Calculated properties

ωB97X-D3(BJ) gives gaseous Ru(PF3)5⁺ (doublet, cation of: pentakis(trifluorophosphine)ruthenium) a shortest central atom–ligand distance d(Ru–P) of 2.225 Å, a longest center-to-ligand Ru–P distance of 2.272 Å, a θ_min(P–Ru–P) of 89 deg and a maximum P-Ru-P angle of 170 deg.